Cu5SnAs in P4/mmm, #123 by r2SCAN meta-GGA → permittivity at 633 nm (ε1) 0.09, permittivity at 633 nm (ε2) 13
La2MnIr4Ge3 in P-4m2, #115 by r2SCAN meta-GGA → sizes of spin moments (with spin-orbit coupling, Mn) 3.62 μB
CuMg2InS4 in I-42m, #121 by r2SCAN meta-GGA → distance to the next valence band 0.00 eV
CdSb2Se4 in C2/m by r2SCAN+rVV10 → volume 28.4 Å³ per atom
Sr2CoO4 in Cmce, #64 by HSE06 hybrid DFT → calculated least direct gap 1.82 eV
Mn2CoB2 in Cmmm, #65 by r2SCAN meta-GGA → bulk modulus 220 GPa
Sc6Cu2Al in Immm, #71 by r2SCAN meta-GGA → plasma frequency 1.49 eV, rms Fermi velocity 1.51 ×10⁵ m/s, resistivity times mean free path 37.7 ×10⁻¹⁶ Ω m², lowest plasma frequency 1.34 eV, highest plasma frequency 1.73 eV, resistivity times mean free path along best axis 29.3 ×10⁻¹⁶ Ω m²
Ti2Te3 in P-31c, #163 by r2SCAN+rVV10 → volume 25.1 Å³ per atom